Simulation summary

hybrid DFT (HSE06) run on DySbTe₃ (space group R3m, no. 160) (remark: 4f levels left out) finished: computed least direct gap = 1.00 eV, computed band gap with spin-orbit coupling = 0.48 eV